Mg$_{4}$IrRhSn$_{2}$ (P-6m2, #187), neutral Rh antisite on the Ir site, supercell of 32 atoms by HSE06 → mean density of states in a window of roughly ±0.4 eV centred on E$_{F}$ 0.327 states/eV per atom
chromium mononitride (I4/mmm, #139) by HSE06 → largest on-site spin moment 2.698 μ_B [observed: CrN (NaCl type): ordered moment 2.4 μB (for Cr, low temperature, neutron diffraction)]
MnIr8 (I4/mmm), neutral Ir vacancy (next to 11 Ir and 1 Mn), 27-atom cell, Mn-rich by mBEEF (remark: doubtful: it includes the strain energy of another functional's geometry) → defect formation enthalpy ΔH$_{f}$ 2.3 eV
Na$_{4}$InBr$_{5}$, (100) slab, approximately 14 Å thick, {310} in cubic notation, with potassium replacing the outermost sodium by optB88-vdW → ionisation energy 3.8 eV
Pd2BiTe3 (P-3m1), P substituting for Te, 1 in 18 by HSEsol → mean density of states in a window of roughly ±0.4 eV centred on E$_{F}$ 0.381 states/eV per atom
Y$_{3}$Sc$_{2}$InN$_{6}$ (C2/m, #12) by r2SCAN → average volume per atom 13 Å^3/atom
MnCo2Al (Fm-3m), Fe substituting for Al, 1 in 8 by r2SCAN+rVV10 (remark: doubtful: it includes the strain energy of another functional's geometry) → energy of substitution 0.8 eV
CdHgV2O6 (P1) by rev-vdW-DF2 → calculated density 5.552 g cm⁻³, mean NN distance 1.845 angstrom, lattice constant a 3.585 angstrom, b lattice parameter 5.473 angstrom, length of lattice vector c 8.277 angstrom, avg. NN distance (Hg) 2.416 angstrom
Hf4Ti2Si3Ge (Cm) by HSE06 → average volume per atom 18 Å^3/atom
PuO2 (Fm-3m), neutral Li interstitial, 24-atom cell by HSE06 (remark: doubtful) → spin polarisation in the vicinity of the Fermi level 100 %
YCo$_{2}$Ga$_{2}$ (I4/mmm, #139) by v2-sregTM → mean density of states in a window of roughly ±0.2 eV centred on E$_{F}$ 0.574 states/eV per atom
PtTeCl2, neutral Pt vacancy in a sheet, 32-atom cell by SOGGA (remark: doubtful) → ionisation energy 6.3 eV
Ti2Fe3Pt4 (C2/m), (001) surface, 7.7 Å film by HISS (remark: doubtful: it includes the strain energy of another functional's geometry) → surface energy γ 1.8 J/m²
calcium hexafluorotitanate(001) surface (Fm-3m, #225), film thickness 4.1 Å by SOGGA (remark: doubtful: it includes the strain energy of another functional's geometry) → surface energy γ 0.4 J/m²
Nb2V3Rh (P63/mmc) by WC → mean density of states in a window of roughly ±0.4 eV centred on E$_{F}$ 1.089 states/eV per atom
BaSiTe$_{3}$ (P-1, #2) by PET-OMAD-S (machine-learned potential) → incompressibility 15 GPa